Simulation summary

## CH3C(C)CH3* + O* -> CH3C(C)CH2* + OH* on Mo (110)
rev-vdW-DF2 results
length of the breaking C-H bond in the transition state: 1.53 Å
H–O distance in the transition state, forming bond: 1.15 Å
imaginary frequency of the transition state (magnitude, rigid slab): 1053 cm-1
net Bader charge on the adsorbate in the activated complex: -1.66 e
ZPE difference between transition state and initial state: -0.12 eV

## Pd5ZnSe (P4/mmm), r2SCAN structure
r2SCAN + Boltzmann transport with a constant mean free path results
remark: this method missed its lab check; the bands' parts of the mean Hall coefficient nearly cancel, so unequal scattering could change even its sign
apparent carrier conc. n_Hall at 295 K (from magnitude of avg. R_H): 1.76 ×10²² cm⁻³
Hall mobility per nanometre of carrier mean free path (T = 295 K): 1.22 cm²/(V s)